Simulation summary

Crystal  Case  Method  Remark  Incorporation energy of ½F₂ into the O vacancy (initial charge 0, final charge +1, Fermi energy at the CBM, negative if exothermic) [eV]  Incorporation energy of ½F₂ into the O vacancy (initial charge +2, final charge +1, Fermi energy at the CBM, negative if exothermic) [eV]
F occupying the oxygen site in a-InGaZnO₄  at an O site originally bonded to Ga at 1.93 Å, Zn at 1.95 Å, Ga at 1.97 Å  HSE06  a learned potential made the glass; not checked against measurements; one site in one model  -5.10  -3.96